DFT results

1. At2Sn, ultrathin sheet, two layers, turned 180°, At over At: DFT-LDA binding energy per unit area between the two layers 0.072 J m-2
2. InSb2Te4, ultrathin sheet, two layers, parallel, Te over Te: optPBE-vdW binding energy per unit area between the two layers 0.217 J m-2
3. silicon monophosphide (SiP), ultrathin sheet, two layers, parallel, P over Si: r2SCAN+D3(BJ) binding energy per unit area between the two layers 0.296 J m-2
4. S2Sb2Te, ultrathin sheet, two layers, turned 180°, S over S: PET-OMAD-S+D3(BJ) (machine-learned potential) binding energy per unit area between the two layers 0.339 J m-2
5. SSb2Se2, ultrathin sheet, two layers, turned 180°, Se over Se: PET-OMAD-S+D3(BJ) (machine-learned potential) binding energy per unit area between the two layers 0.390 J m-2
6. calcium indium sulfide (Ca2In2S5), ultrathin sheet, two layers, parallel, S over a deeper S: rVV10 binding energy per unit area between the two layers 0.326 J m-2